- monoclinic HfO₂ (P2₁/c, #14), substitutional Ba impurity at the Hf site neighboring a Li interstitial, defect charge of -1: r²SCAN O Bader charge (one atom, 3.0 Å from the defect center) -1.35 e, 2-atom average of the O net atomic charge (Bader) at 3.2 Å from the defect center -1.33 e, O Bader charge (one atom, 3.4 Å from the defect center) -1.40 e, O Bader charge (one atom, 3.9 Å from the defect center) -1.27 e, O Bader charge (one atom, 4.0 Å from the defect center) -1.34 e, O Bader charge (one atom, 4.1 Å from the defect center) -1.39 e
- α-cristobalite SiO₂(101) surface with 4.9 single silanol groups per nm², surface O atom (bonded to Si, and to V of the adsorbate; 0.1 Å above the adsorbate-free surface's top heavy atom) beside the adsorbed product of the step O-VOCl2* + H2O → O-VCl2(OH)2* (earlier: VOCl3 binds at O-H and loses Cl as HCl), surface coverage 0.61 nm⁻²: r²SCAN on r²SCAN+rVV10 geometries (remark: the product may have lower forms) net Bader charge of the oxygen atom in the ground state -1.25 e, final-state Bader charge of O, including the core-hole charge -0.79 e